First-principles data

2H-WS₂ (space group P6₃/mmc), neutral Ar interstitial, 24-atom cell by r²SCAN+D3(BJ) -> largest shift of a host atom 0.366 Å
Zr₂AuB₂(110) surface (space group Cmmm), 9.1 Å film by HSE -> density of states within about 0.2 eV of the Fermi level 0.449 states/eV per atom